HgCd3Se4 (P-43m), Cd_i, at the allowed chemical potentials that minimize its formation energy by r2SCAN+rVV10 with HSE06 band edges (remark: further charges may be stable) -> formation energy with Fermi level at valence band top (charge +2) -0.31 eV, formation energy with Fermi level at valence band top (charge +1) 0.72 eV, formation energy with Fermi level at valence band top (charge 0) 1.78 eV
LiGeBO4 (I-4), N_O, at the allowed chemical potentials that minimize its formation energy by r2SCAN with HSE06 band edges -> formation energy with Fermi level at valence band top (charge +3) 0.40 eV, formation energy with Fermi level at valence band top (charge +2) 0.70 eV, formation energy with Fermi level at valence band top (charge +1) 1.54 eV, formation energy with Fermi level at valence band top (charge 0) 2.92 eV, formation energy with Fermi level at valence band top (charge -1) 6.46 eV
MgNH (P6/m), Zn_Mg, site 6k, fractional coordinates 0.13, 0.72, 0.5, μi from the compound's decomposition phase equilibrium by r2SCAN with HSE06 band edges -> formation energy with Fermi level at valence band top (charge +3) 0.20 eV, formation energy with Fermi level at valence band top (charge +2) 0.48 eV, formation energy with Fermi level at valence band top (charge +1) 0.17 eV, formation energy with Fermi level at valence band top (charge 0) 0.78 eV
YBS3O12 (C2/c), N_O, Wyckoff position 8f (0.03, 0.25, 0.88), at the chemical potential limit most favorable to the defect by r2SCAN with HSE06 band edges -> formation energy with Fermi level at valence band top (charge +3) 2.32 eV, formation energy with Fermi level at valence band top (charge +2) 1.60 eV, formation energy with Fermi level at valence band top (charge +1) 2.26 eV, formation energy with Fermi level at valence band top (charge 0) 3.59 eV, formation energy with Fermi level at valence band top (charge -1) 6.51 eV
AgHg2AlTe4 (I-42m), La_Hg, at the allowed chemical potentials that minimize its formation energy by r2SCAN+rVV10 with HSE06 band edges -> formation energy with Fermi level at valence band top (charge +1) 0.85 eV, formation energy with Fermi level at valence band top (charge 0) 1.82 eV, formation energy with Fermi level at valence band top (charge -1) 2.87 eV
CuScSb2S5 (Cmc2_1), V_Sc, at the allowed chemical potentials that minimize its formation energy by r2SCAN+rVV10 with HSE06 band edges (remark: further charges may be stable) -> formation energy with Fermi level at valence band top (charge +3) 2.44 eV, formation energy with Fermi level at valence band top (charge +1) 2.10 eV, formation energy with Fermi level at valence band top (charge -1) 2.59 eV, formation energy with Fermi level at valence band top (charge -3) 3.71 eV
ScAlTeO6 (P-31c), V_Te, at the allowed chemical potentials that minimize its formation energy by r2SCAN with HSE06 band edges (remark: further charges may be stable) -> formation energy with Fermi level at valence band top (charge -2) 15.16 eV, formation energy with Fermi level at valence band top (charge -3) 18.19 eV, formation energy with Fermi level at valence band top (charge -4) 21.16 eV, formation energy with Fermi level at valence band top (charge -5) 24.62 eV, formation energy with Fermi level at valence band top (charge -6) 28.28 eV
InSiTe3 (C2/m), Br_Te, 8j position, fractional coordinates 0.24, 0.17, 0.74, at the defect's most favourable allowed chemical potentials by r2SCAN+rVV10 with HSE06 band edges (remark: further charges may be stable) -> formation energy with Fermi level at valence band top (charge +1) -0.35 eV, formation energy with Fermi level at valence band top (charge 0) 0.71 eV